DFT results

Formula & Symmetry & Case & Theory & Result \\
\hline
AcBaH$_{4}$ & P4/mmm & wavelength: 633, thickness: 10 & r2SCAN & redness (a*) -20; color coordinate b* -6; CIE 1976 a,b chroma 21; planar-surface α$_{s}$ 61 %; visible light transmittance of a film 10 nm thick 88 %; bandwidth of hyperbolic dispersion 0.00 eV \\
MgTm$_{5}$CaS$_{8}$ & Immm & wavelength: 555, thickness: 200 & PBEsol & redness (a*) 0.00; color coordinate b* -12; CIE 1976 a,b chroma 12; planar-surface α$_{s}$ 57 %; visible light transmittance of a film 200 nm thick 11 %; bandwidth of hyperbolic dispersion 0.00 eV \\
Hg$_{2}$TeF$_{5}$ & C2 & wavelength: 326, thickness: 10 & r2SCAN & redness (a*) 40; color coordinate b* 21; CIE 1976 a,b chroma 45; planar-surface α$_{s}$ 59 %; visible light transmittance of a film 10 nm thick 97 %; bandwidth of hyperbolic dispersion 1.74 eV \\
Li2Ca6Sc4O11 & R3m & wavelength: 555, thickness: 200 & r2SCAN & redness (a*) 18; color coordinate b* 3; CIE 1976 a,b chroma 18; planar-surface α$_{s}$ 79 %; visible light transmittance of a film 200 nm thick 14 %; bandwidth of hyperbolic dispersion 0.21 eV \\
VGaAgNa$_{3}$O$_{4}$ & R3m & wavelength: 633, thickness: 10 & r2SCAN & redness (a*) 5; color coordinate b* 44; CIE 1976 a,b chroma 45; planar-surface α$_{s}$ 48 %; visible light transmittance of a film 10 nm thick 93 %; average C$_{abs}$/V of a small sphere in water (λ = 400–700 nm) 30.3 μm² per μm³ \\
LaSr$_{2}$O$_{3}$ & I4/mmm & wavelength: 633, thickness: 10 & PBEsol & redness (a*) 22; color coordinate b* -4; CIE 1976 a,b chroma 22; planar-surface α$_{s}$ 53 %; visible light transmittance of a film 10 nm thick 90 %; bandwidth of hyperbolic dispersion 0.00 eV \\
C$_{17}$H$_{50}$Br & P1 & wavelength: 633, thickness: 10 & r2SCAN & redness (a*) 20; color coordinate b* 45; CIE 1976 a,b chroma 49; planar-surface α$_{s}$ 76 %; visible light transmittance of a film 10 nm thick 99 %; bandwidth of hyperbolic dispersion 1.86 eV \\
Sc23VO32 & P4/mmm & wavelength: 633, thickness: 10 & r2SCAN & redness (a*) 44; color coordinate b* 34; CIE 1976 a,b chroma 55; planar-surface α$_{s}$ 54 %; visible light transmittance of a film 10 nm thick 87 %; bandwidth of hyperbolic dispersion 0.00 eV \\
Sn$_{12}$AgPd$_{11}$Mg$_{9}$Li$_{15}$ & P3m1 & wavelength: 633, thickness: 10 & PBEsol & redness (a*) 0.00; color coordinate b* -30; CIE 1976 a,b chroma 30; planar-surface α$_{s}$ 34 %; visible light transmittance of a film 10 nm thick 65 %; bandwidth of hyperbolic dispersion 0.00 eV \\
Ga$_{8}$Ge$_{2}$O$_{15}$ & C2/m & wavelength: 633, thickness: 10 & r2SCAN & redness (a*) 28; color coordinate b* 12; CIE 1976 a,b chroma 31; planar-surface α$_{s}$ 72 %; visible light transmittance of a film 10 nm thick 89 %; bandwidth of hyperbolic dispersion 1.37 eV \\
Mo$_{3}$O$_{6}$F$_{2}$ & P2/m & wavelength: 555, thickness: 200 & r2SCAN & redness (a*) 26; color coordinate b* -3; CIE 1976 a,b chroma 27; planar-surface α$_{s}$ 60 %; visible light transmittance of a film 200 nm thick 23 %; bandwidth of hyperbolic dispersion 1.28 eV \\
In8Hf2O15 & C2/c & wavelength: 633, thickness: 10 & r2SCAN & redness (a*) -3; color coordinate b* -5; CIE 1976 a,b chroma 6; planar-surface α$_{s}$ 76 %; visible light transmittance of a film 10 nm thick 91 %; bandwidth of hyperbolic dispersion 0.00 eV \\